DFT results

Within RPBE, P trapped at a vacancy in Co (space group P63/mmc) (ferromagnetic, P next to 12 Co) is found to have a shortest P-Co interatomic distance of 2.50 Å and an off-center displacement of P from the vacancy at the nearest ideal Co site of 0.00 Å.